## tetragonal inverse spinel Zn2GeO4
DFT-r2SCAN results
r2SCAN electronic dielectric constant: 3.94